Calculated properties

* CoGa3Sc4 (Pmm2): PET-OMat-S (machine-learned potential) bulk elastic modulus 78 GPa